First-principles data

[DD-r²SCANH with spin-orbit coupling] Br6 Li3 Sc1 (space group #5): DD-r²SCANH Eg(min. direct) − Eg(fundamental) = 0.17 eV
[DD-r²SCANH with spin-orbit coupling] Ge1 S2 (space group #137): DD-r²SCANH Eg(min. direct) − Eg(fundamental) = 0.16 eV
[DD-r²SCANH with spin-orbit coupling] SrIn2Te2Cl2 (space group P3m1): DD-r²SCANH Eg(min. direct) − Eg(fundamental) = 0.00 eV
[DD-r²SCANH with spin-orbit coupling] Au1 Rb1 Te1 (space group #51): DD-r²SCANH Eg(min. direct) − Eg(fundamental) = 0.01 eV
[DD-r²SCANH with spin-orbit coupling] Hg3 S4 Tl2 (space group #15): DD-r²SCANH Eg(min. direct) − Eg(fundamental) = 0.02 eV
[DD-r²SCANH] Al2 B2 O11 P2 (space group #44): DD-r²SCANH Eg(min. direct) − Eg(fundamental) = 0.00 eV
[DD-r²SCANH with spin-orbit coupling] spinel ZnGa2O4 (space group #227): DD-r²SCANH Eg(min. direct) − Eg(fundamental) = 0.19 eV
[DD-r²SCANH with spin-orbit coupling] LuYO3 (space group Cm): DD-r²SCANH Eg(min. direct) − Eg(fundamental) = 0.18 eV
[DD-r²SCANH with spin-orbit coupling] Br2 O1 Rb4 (space group #139): DD-r²SCANH Eg(min. direct) − Eg(fundamental) = 0.00 eV
[DD-r²SCANH] O9 P3 Sc1 (space group #155): DD-r²SCANH Eg(min. direct) − Eg(fundamental) = 0.00 eV
[DD-r²SCANH with spin-orbit coupling] Li2PtO3 (space group C2/m): DD-r²SCANH Eg(min. direct) − Eg(fundamental) = 0.06 eV
[DD-r²SCANH with spin-orbit coupling] Ca1 O3 Zr1 (space group #161): DD-r²SCANH Eg(min. direct) − Eg(fundamental) = 0.10 eV
[DD-r²SCANH with spin-orbit coupling] RbTaF6 (space group R-3): DD-r²SCANH Eg(min. direct) − Eg(fundamental) = 0.03 eV
[DD-r²SCANH with spin-orbit coupling] Co1 S1 Sb1 (space group #198): DD-r²SCANH Eg(min. direct) − Eg(fundamental) = 0.23 eV
[DD-r²SCANH with spin-orbit coupling] O9 Rb6 Te2 (space group #15): DD-r²SCANH Eg(min. direct) − Eg(fundamental) = 0.00 eV
[DD-r²SCANH with spin-orbit coupling] K1 La1 Te2 (space group #166): DD-r²SCANH Eg(min. direct) − Eg(fundamental) = 0.66 eV